r2SCAN+rVV10 gives orthorhombic GeSe (Cmcm) a shear modulus μ of 18 GPa and an E-modulus of 46 GPa.
GGA-PBEsol predicts that tetragonal GaTi<sub>4</sub>Ge<sub>3</sub>Sb<sub>3</sub>Te (P-4m2) has a shear modulus μ of 80 GPa and an E-modulus of 191 GPa.
r²SCAN gives orthorhombic OsVB<sub>4</sub> (Pmma) a shear modulus μ of 252 GPa and an E-modulus of 593 GPa.
r2SCAN+rVV10 predicts that monoclinic Cd<sub>12</sub>Hg<sub>5</sub>GeSe<sub>6</sub>S<sub>12</sub> (Cm) has a shear modulus μ of 11 GPa and an E-modulus of 30 GPa.
r2SCAN+rVV10 gives monoclinic Al<sub>5</sub>Ag<sub>3</sub>S<sub>9</sub> (P2<sub>1</sub>) a shear modulus μ of 20 GPa and an E-modulus of 54 GPa.
r²SCAN gives YV3O6 (C2/m) a shear modulus μ of 77 GPa and an E-modulus of 197 GPa.
r2SCAN+D4 gives trigonal CuSb<sub>2</sub>Te (P-3m1) a shear modulus μ of 12 GPa and an E-modulus of 33 GPa.
r²SCAN gives SbB4As3O16 (P-4) a shear modulus μ of 41 GPa and an E-modulus of 97 GPa.
GGA-PBEsol gives tetragonal TiLuSi (I4/mmm) a shear modulus μ of 51 GPa and an E-modulus of 131 GPa.
r²SCAN predicts that hexagonal Re<sub>2</sub>AuPdN<sub>4</sub> (P-6m2) has a shear modulus μ of 127 GPa and an E-modulus of 332 GPa.
r²SCAN gives LiCaLaWO6 (P21) a shear modulus μ of 55 GPa and an E-modulus of 142 GPa.
r2SCAN+rVV10 gives rhombohedral W<sub>4</sub>Ba<sub>5</sub>O<sub>15</sub> (R-3m) a shear modulus μ of 44 GPa and an E-modulus of 116 GPa.
GGA-PBEsol predicts that rhombohedral SrBa<sub>2</sub>Na<sub>6</sub>Te<sub>6</sub> (R-3) has a shear modulus μ of 14 GPa and an E-modulus of 35 GPa.
r²SCAN predicts that MgIn2N2 (R-3m) has a shear modulus μ of 63 GPa and an E-modulus of 160 GPa.
r²SCAN gives monoclinic NbTa<sub>3</sub>Sr<sub>2</sub>Ba<sub>2</sub>O<sub>14</sub> (Cm) a shear modulus μ of 72 GPa and an E-modulus of 183 GPa.
r²SCAN predicts that Na4Mg3ZnH12 (P-1) has a shear modulus μ of 30 GPa and an E-modulus of 73 GPa.